Compound  Case  Theory  Remark  Result
bare TiN(100) surface  reaction Y(MeCp)3 → Y(MeCp)2* + MeCp* (Y(MeCp)3 = tris(methylcyclopentadienyl)yttrium) at a full inhibitor layer of aniline (bound by aniline → C6H6N* + ½ H2; 4.5 per nm²), 1.78 nm² cell, gas at 10 Pa  transition-state theory on rev-vdW-DF2//r²SCAN+rVV10  not checked against measurements; a surface atom is drawn up, over an unknown barrier; from a constrained structure, not a true saddle; its electronic state is in doubt; with estimated vibrations  log10 of the surface reaction rate constant relative to the adsorbed state, k in s⁻¹, T = 250 °C -40.3
W(110) (clean surface)  reaction [C4H9S]* + MoO2(acac)2 → acac* + [C4H9S]MoO2(acac) (MoO2(acac)2 = bis(acetylacetonato)dioxomolybdenum) at a full inhibitor layer of butanethiol (bound by BuSH → C4H9S* + ½ H2; 6.1 per nm²), 1.48 nm² cell, gas at 10 Pa  transition-state theory on optB88-vdW//r²SCAN+rVV10  not checked against measurements; from a constrained structure, not a true saddle; its electronic state is in doubt; with estimated vibrations  log10 of the surface reaction rate constant relative to the adsorbed state, k in s⁻¹, T = 250 °C -72.1
amorphous HfO2 with 6.7 OH per nm²  reaction C3H4F3S* + H* → CF3C2H4SH at a full inhibitor layer of CF3C2H4SH (bound by CF3C2H4SH + OH* → C3H4SF3* + H2O; 3.3 per nm²), 1.19 nm² cell  rev-vdW-DF2//r²SCAN+rVV10  r2SCAN+rVV10 missed its lab check on layers' densities and losses; one patch of a glass that a learned potential made  reaction energy with products adsorbed 0.93 eV; reaction energy after desorption of the gaseous product 2.23 eV; energy required to desorb the gaseous product 1.30 eV
non-crystalline SiO₂ with 4.1 surface OH groups per square nanometer  HfCl4 adsorbed on a full inhibitor layer of phenol (bound by phenol + OH* → C6H5O* + H2O; 4.1 per nm²), 1.45 nm² cell  optB88-vdW//r²SCAN+rVV10  not checked against measurements; one patch of a glass that a learned potential made; the slab has a lower form  energy of molecular adsorption, with negative values meaning bound -0.71 eV
Ru(0001) (clean surface)  reaction Ru(EtCp)2 → C14H17Ru* + H* (by C-H scission; Ru(EtCp)2 = bis(ethylcyclopentadienyl)ruthenium) at a full inhibitor layer of phenylphosphonic acid (bound by PhPO3H2 → PC6H6O3* + ½ H2; 1.9 per nm²), 1.57 nm² cell, gas at 10 Pa  transition-state theory on r²SCAN+rVV10  not checked against measurements; assumes that the H is carried off; with estimated vibrations  log₁₀ of the net reaction rate per surface site (s⁻¹) at 150 °C, side reactions ignored -9.1; log₁₀ of the net reaction rate per surface site (s⁻¹) at 250 °C, side reactions ignored -7.6; log₁₀ of the net reaction rate per surface site (s⁻¹) at 350 °C, side reactions ignored -6.6
Cu(110) (clean surface)  tricarbonyl(trimethylenemethane)ruthenium adsorbed, 1.08 nm² cell  transition-state theory on r²SCAN+rVV10  the adsorbed molecule has a nearly broken bond  Arrhenius activation energy E_a,des for desorption of the intact molecule, T = 250 °C 2.90 eV; log10(ν_des / s⁻¹) for desorption of the intact molecule at 250 °C 18.7; log10 of the rate coefficient for molecular desorption in s⁻¹ at 150 °C -15.9; log10 of the rate coefficient for molecular desorption in s⁻¹ at 250 °C -9.2; log10 of the rate coefficient for molecular desorption in s⁻¹ at 350 °C -4.8; log10 of the rate coefficient for molecular desorption in s⁻¹ at 450 °C -1.6